Computed values

Ag<sub>4</sub>CuNiSn<sub>2</sub> intermetallic (Pm), +0.8% biaxial strain in the (100) plane by PBE -> density of states within about 0.2 eV of the Fermi level 0.357 states/eV per atom, energy relative to the unstrained cell 0.584 meV/atom, mean in-plane stress, positive in tension 0.685 GPa
SrCaPd<sub>4</sub>As<sub>4</sub> (strontium calcium palladium arsenide) (C2/m), on the lattice of SrCaNi4As4 by PBE -> density of states within about 0.2 eV of the Fermi level 0.364 states/eV per atom
GeIn<sub>2</sub>S<sub>2</sub>Te<sub>2</sub> (I-4m2) by PBEsol -> density of states within about 0.2 eV of the Fermi level 0.309 states/eV per atom
S<sub>2</sub>Se<sub>2</sub>SnW, nanosheet by optB86b-vdW (remark: doubtful) -> density of states within about 0.2 eV of the Fermi level 0.311 states/eV per atom